First-principles data

We ran rev-vdW-DF2 on trigonal ordered WS0.5Se1.5 (P3m1) (-1.2% biaxial strain in the (0001) plane) and found that its cell volume per atom is 20 A^3/atom. We ran optB88-vdW on monoclinic TiPdSi2 (P21/m) (at 9 GPa) and found that its calculated band gap is 0.0 eV. We ran optB88-vdW on δ-WN (P-6m2) (+1.2% biaxial strain in the (0001) plane) and found that its electronic density of states near the Fermi level (within about 0.2 eV) is 0.522 states/eV per atom, its mean Fermi velocity ⟨vF⟩ is 6.873 10⁵ m/s, its energy difference ΔE with respect to the unstrained lattice is 5.397 meV/atom and its average in-plane normal stress (+ tensile, − compressive) is 7.012 GPa. We ran GW (G0W0@PBE) on trigonal B3AlN4 (P3m1) and found that its calculated minimum vertical band gap is 6.647 eV. We ran r²SCAN on orthorhombic IrNiO4 (Cmmm) and found that its maximum local spin moment is 1.510 μ_B. When monoclinic ordered GeS0.5Te0.5 (Cm) is calculated with r²SCAN, the cell volume per atom is 25 A^3/atom. When tetragonal Nb2Se5 (I4/mmm) (at 2 GPa) is calculated with GGA-PBE, the cell volume per atom is 38 A^3/atom. We ran GGA-PBEsol on trigonal YGaN2 (P3m1) (+2.4% biaxial strain in the (0001) plane) and found that its lowest Γ-point phonon frequency excluding acoustic modes (imaginary reported as negative) is 128.1 cm⁻¹. We ran vdW-DF-C09 on rhombohedral ordered Na0.5Li0.5NbO3 (R3) and found that its hole effective mass mh* harmonically averaged over directions is 2.901 m_0. When trigonal GaAlNAs (P3m1) is calculated with SevenNet-l3i5 (machine-learned potential), the formation energy from the elements is -0.3 eV per atom. When tetragonal TiMoPt3Co3 (P-4m2) is calculated with revTPSS, the electronic density of states near the Fermi level (within about 0.2 eV) is 0.679 states/eV per atom, the DOS spin polarization near EF is -19.64 % and the maximum local spin moment is 0.931 μ_B. We ran GGA-PBEsol on tetragonal MoAl2 (I4/mmm) (remark: without LO-TO splitting) and found that its highest-frequency Γ mode without LO–TO splitting is 317 cm⁻¹. When tetragonal Y3Si6N11 (P4bm) is calculated with GFN1-xTB (tight binding) (remark: doubtful), the hole effective mass mh* harmonically averaged over directions is 4.303 m_0. When KLaHf2O6 (I-42m) is calculated with LDA (remark: doubtful), the me* is 1.80 m_0. When cubic NaTaO3 (+4.5% shear strain between [110] and [001]) is calculated with vdW-DF-C09, the calculated minimum vertical band gap is 2.820 eV. Experiment gives unstrained NaTaO3 (perovskite, Pnma) a band gap of 4.0 eV (powder, solid-state synthesis at 850 °C). When W3Ag (P2/m) is calculated with r²SCAN (remark: doubtful: it includes the strain energy of another functional's geometry), the formation energy from the elements is 0.5 eV per atom.